DFT results

Task: estimate the r2SCAN result for ZnRh<sub>4</sub>La<sub>2</sub>Ge<sub>3</sub> in P-4m2.
Answer: lowest optical phonon at the zone centre (negative if imaginary) 63.30 cm⁻¹

Q: What does HSE06 give for In<sub>3</sub>O<sub>2</sub> in R-3m?
A: The lowest optical phonon at the zone centre (negative if imaginary) is -80.09 cm⁻¹.

Q: What does PET-MAD-S 1.6 (machine-learned potential) give for Pb5Se4Te in R-3m (at 4 GPa)?
A: The lowest optical phonon at the zone centre (negative if imaginary) is 34.43 cm⁻¹.

Task: estimate the PBEsol result for ordered Zr<sub>4</sub>Al<sub>0.5</sub>In<sub>0.5</sub> in P4/m.
Answer: lowest optical phonon at the zone centre (negative if imaginary) 88.46 cm⁻¹

Q: What does rVV10 give for N2S3O2 in C2/c (at 6 GPa)?
A: The lowest optical phonon at the zone centre (negative if imaginary) is 57.76 cm⁻¹.

Q: What does r2SCAN give for Ge<sub>2</sub>Sn<sub>4</sub>SiC in Amm2 (uniaxially strained by +1.6% along [100])?
A: The lowest optical phonon at the zone centre (negative if imaginary) is 47.90 cm⁻¹.

Q: What does PET-OMat-S (machine-learned potential) give for LaLuO<sub>3</sub> (lanthanum lutetium oxide) in P3m1 (under 6 GPa pressure)?
A: The lowest optical phonon at the zone centre (negative if imaginary) is 101.1 cm⁻¹, the mean lattice thermal conductivity at 300 K is 5.965 W/(m K), the lattice thermal conductivity across the c axis at 300 K is 5.708 W/(m K), the lattice thermal conductivity along the c axis at 300 K is 6.479 W/(m K) and the mean lattice thermal conductivity at 300 K with a single isotope of each element is 5.966 W/(m K).

Q: What does PBEsol give for Mg2Y6Ga3Si in I4mm (-2.4% biaxial strain in the (001) plane, other dimensions held)?
A: The lowest optical phonon at the zone centre (negative if imaginary) is 84.63 cm⁻¹.

Q: What does HSE12s give for SnSrRb<sub>2</sub>Te<sub>4</sub> in I-42m?
A: The lowest optical phonon at the zone centre (negative if imaginary) is 47.08 cm⁻¹.

Task: estimate the HSE06 result for K2PbGeBr6 in R3 (at 3 GPa).
Answer: lowest optical phonon at the zone centre (negative if imaginary) 27.81 cm⁻¹

Q: What does LDA give for wurtzite cadmium oxide?
A: The lowest optical phonon at the zone centre (negative if imaginary) is 54.18 cm⁻¹.

Q: What does r2SCAN give for SnY<sub>2</sub>CaO<sub>6</sub> in R3 ((10-10) plane strained biaxially by +1.5%)?
A: The lowest optical phonon at the zone centre (negative if imaginary) is 146.8 cm⁻¹.

Q: What does rVV10 give for Mo<sub>2</sub>SnS<sub>5</sub>Se in Cm ((001) plane strained biaxially by -2%)?
A: The lowest optical phonon at the zone centre (negative if imaginary) is 73.85 cm⁻¹.

Task: estimate the PBEsol result for AuNaBaF<sub>6</sub> in C2.
Answer: lowest optical phonon at the zone centre (negative if imaginary) 44.18 cm⁻¹

Q: What does r²SCAN+D3(BJ) give for Al<sub>2</sub>Mg<sub>2</sub>S<sub>3</sub>Te<sub>2</sub> in P-3m1 ((0001) plane strained biaxially by -1.6%)?
A: The lowest optical phonon at the zone centre (negative if imaginary) is 31.96 cm⁻¹.

Q: What does HSE06+D3 give for Li<sub>2</sub>H<sub>6</sub>PtO<sub>6</sub> in P-3?
A: The lowest optical phonon at the zone centre (negative if imaginary) is 159.8 cm⁻¹.

Q: What does r2SCAN give for Ru<sub>6</sub>WNbSi<sub>4</sub> in I4/mmm (uniaxially strained by -1% along [001])?
A: The lowest optical phonon at the zone centre (negative if imaginary) is 50.75 cm⁻¹.

Q: What does PBEsol give for La<sub>2</sub>ZnBaO<sub>5</sub> in Immm?
A: The lowest optical phonon at the zone centre (negative if imaginary) is -107.4 cm⁻¹, the mean electronic relative permittivity is 4.855 and the long-wavelength refractive index (mean over directions) is 2.204.

Task: estimate the PBEsol result for Ac<sub>2</sub>O<sub>3</sub> (actinium oxide) in P-3m1 (under 4 GPa pressure).
Answer: lowest optical phonon at the zone centre (negative if imaginary) 84.89 cm⁻¹

Task: estimate the PBEsol result for ordered TaGe<sub>0.25</sub>Sn<sub>0.75</sub> in Cm.
Answer: lowest optical phonon at the zone centre (negative if imaginary) 55.91 cm⁻¹

Q: What does LDA give for LaCu2Si3 in P6/mmm?
A: The lowest optical phonon at the zone centre (negative if imaginary) is 111.5 cm⁻¹.

Task: estimate the PET-OMat-S (machine-learned potential) result for ZrV2N3 in P4/mmm.
Answer: lowest optical phonon at the zone centre (negative if imaginary) -124.9 cm⁻¹

Task: estimate the PBEsol result for CsCl-type ruthenium monosilicide in Pm-3m (uniaxially strained by -2.4% along [111]).
Answer: lowest optical phonon at the zone centre (negative if imaginary) 217.8 cm⁻¹

Q: What does PET-MAD-S 1.6 (machine-learned potential) give for NiAs-type scandium monotelluride (uniaxially strained by -1% along [1-100])?
A: The lowest optical phonon at the zone centre (negative if imaginary) is 119.5 cm⁻¹.